First-principles data

Formula  Case  Method  Remark  Initial-state Mo 3d binding-energy shift (relative to the mean line inside the electrode) [eV]
(010)-oriented monoclinic HfO2 between (110)-oriented molybdenum electrodes with an additional 5.6 oxygen atoms per square nanometre  model's only Mo atom bonded to ten Mo and one Hf in the electrode in a stack  PBEsol on r²SCAN geometries  atoms' shifts narrowly missed their lab check; one small model of the interface  -0.24